formula  symmetry  system  functional  result
tetragonal LiYBi2  No. 129  (111) surface  r2SCAN  workfunction 3.66 eV
cubic Be3As2  No. 206  temperature: 900, bands: hse06, carriers: holes, doping: 19  AMSET without the carriers' screening of phonons (r2SCAN's bands fitted to HSE06's, with spin-orbit coupling)  AMSET-calculated hole mobility μ_h at 900 K 45 cm²/(V s); hole mobility μ_h at 900 K along the second-highest-mobility axis (AMSET) 45 cm²/(V s); fraction of hole scattering due to polar phonons in the pure crystal at 900 K 95 %; intrinsic hole–polar-phonon scattering rate at 900 K 102.3 per ps; μ_h (p = 10¹⁹ cm⁻³, 900 K, AMSET) 40 cm²/(V s); AMSET electrical conductivity at 900 K for a hole concentration of 10¹⁹ cm⁻³ 64 S/cm
Ba4PdP2  I-42d  -  r2SCAN+rVV10  shear modulus G 19 GPa; E 48 GPa
monoclinic B5CN4  No. 12  -  r2SCAN  formation energy per atom -1.00 eV per atom